DFT results

At the r2SCAN level, BaAl4O7 (space group Pnma) shows a ⟨q_Bader⟩(Ba) of 1.65 e, a ⟨q_Bader⟩(Al) of 2.57 e and a ⟨q_Bader⟩(O) of -1.70 e. According to r2SCAN, Zn2Ag3Ba2 (space group #63) has a ⟨q_Bader⟩(Ba) of 1.22 e, a ⟨q_Bader⟩(Ag) of -0.70 e and a ⟨q_Bader⟩(Zn) of -0.18 e. According to r2SCAN+rVV10, alpha-HgI2 (space group P42/nmc) has a ⟨q_Bader⟩(Hg) of 0.44 e and a ⟨q_Bader⟩(I) of -0.22 e. At the r2SCAN+rVV10 level, ZnSrBa (space group #129) shows a ⟨q_Bader⟩(Ba) of 0.71 e, a ⟨q_Bader⟩(Sr) of 0.96 e and a ⟨q_Bader⟩(Zn) of -1.67 e. According to r2SCAN, Rh2HfY (space group #123) has a ⟨q_Bader⟩(Y) of 1.59 e, a ⟨q_Bader⟩(Hf) of 1.67 e and a ⟨q_Bader⟩(Rh) of -1.63 e. At the r2SCAN level, AlPdEr (space group #62) shows a ⟨q_Bader⟩(Er) of 1.54 e, a ⟨q_Bader⟩(Pd) of -2.54 e and a ⟨q_Bader⟩(Al) of 1.00 e. According to r2SCAN, Hf7SiO16 (space group P-1) has a ⟨q_Bader⟩(Hf) of 2.72 e, a ⟨q_Bader⟩(Si) of 3.29 e and a ⟨q_Bader⟩(O) of -1.40 e. According to r2SCAN, Pd2AsO6 (space group P42/mnm) has a ⟨q_Bader⟩(Pd) of 1.51 e, a ⟨q_Bader⟩(As) of 2.73 e and a ⟨q_Bader⟩(O) of -0.96 e. According to r2SCAN+rVV10, In2AgLiI4 (space group #10) has a ⟨q_Bader⟩(Li) of 0.91 e, a ⟨q_Bader⟩(Ag) of 0.40 e, a ⟨q_Bader⟩(In) of 0.62 e and a ⟨q_Bader⟩(I) of -0.64 e. At the r2SCAN level, Au2Cu5Pd (space group #139) shows a ⟨q_Bader⟩(Pd) of -0.22 e, a ⟨q_Bader⟩(Cu) of 0.24 e and a ⟨q_Bader⟩(Au) of -0.49 e. According to r2SCAN, ZnGa12Al6 (space group R-3) has a ⟨q_Bader⟩(Zn) of 0.04 e, a ⟨q_Bader⟩(Ga) of -0.45 e and a ⟨q_Bader⟩(Al) of 0.89 e. At the r2SCAN+U level, LiUF5 (space group I41/a) shows a ⟨q_Bader⟩(Li) of 0.92 e, a ⟨q_Bader⟩(U) of 2.95 e and a ⟨q_Bader⟩(F) of -0.77 e. According to r2SCAN, hexagonal rhenium diboride (space group #194) has a ⟨q_Bader⟩(Re) of 0.55 e and a ⟨q_Bader⟩(B) of -0.27 e. At the r2SCAN level, BaCu3Al2 (space group Cmcm) shows a ⟨q_Bader⟩(Ba) of 1.20 e, a ⟨q_Bader⟩(Cu) of -1.20 e and a ⟨q_Bader⟩(Al) of 1.20 e. According to r2SCAN, Ga5Pd2Sr (space group #71) has a ⟨q_Bader⟩(Sr) of 1.40 e, a ⟨q_Bader⟩(Pd) of -1.00 e and a ⟨q_Bader⟩(Ga) of 0.12 e. At the r2SCAN level, PrV2O9I (space group #57) shows a ⟨q_Bader⟩(Pr) of 2.38 e, a ⟨q_Bader⟩(V) of 2.30 e, a ⟨q_Bader⟩(I) of 2.75 e and a ⟨q_Bader⟩(O) of -1.08 e.